Computed values

DFT (r2SCAN) run on La₃Ir [No. 63] finished: cohesive energy with spin-orbit coupling = 4.96 eV/atom
r²SCAN+rVV10 run on Cs₃Sc₂PuTe₆ [No. 12] finished: distance to the next valence band of its spin = 0.03 eV